Within PBEsol on HSE06 geometries, N_O in alpha-Al2O3 (charge +2, spin 1/2, about C1 symmetry, nucleus: Al with 5 O at 1.83 to 1.96 Å and 1 N at 2.11 Å, 2.11 Å from the atom with the most spin) (remark: the isotropic part lacks core polarization) is found to have an isotropic ²⁷Al hyperfine coupling a of -12.0 MHz and an axial ²⁷Al hyperfine coupling b (A∥ = a + 2b) of 2.10 MHz. Within DD-PBE0 on HSE06 geometries, the v_Al–B_Al complex in 2H-AlN (charge -2, spin 1/2, about C1 symmetry, nucleus: Al with 4 N at 1.88 to 1.90 Å, 4.65 Å from the atom with the most spin) (remark: the isotropic part lacks core polarization) is found to have an isotropic ²⁷Al hyperfine coupling a of 4.25 MHz and an axial ²⁷Al hyperfine coupling b (A∥ = a + 2b) of 0.78 MHz.